When decohesion at a (111) layer of indium atoms substituting for rhodium in cubic rhodium (space group Fm-3m, No. 225) (4.0 In atoms/nm² (1 per 4 primitive surface cells), charge-neutral supercell, cleaved between atomic layers 2.19 Å apart, In on the relaxed cleavage surface) is calculated with r2SCAN meta-GGA (remark: r2SCAN probably overstates the clean faces' magnetism), the electron work function (of the face with In) is 4.8 eV.